Computed values

compound & symmetry & system & functional & remark & DOS near EF (about ±0.2 eV) [states/eV per atom] \\
\hline
La₆Ag₂Zn intermetallic & P3̄m1 & (101̄0) facet, thickness t = 14.1 Å & PBEsol & doubtful & 1.178 \\
RuRhPtAl₃ intermetallic & Amm2 & (010) facet, thickness t = 8.3 Å & mBEEF & - & 0.383 \\
lithium nickel silicide LiNi₂Si & - & film, in (110) orientation,, approximately 10 Å thick, with Cd on the outermost Li sites & HSE06 & - & 0.420 \\
Ag2Zn2Sn & P4/mbm & (100) surface, 11.8 Å film & r2SCAN & doubtful & 0.284 \\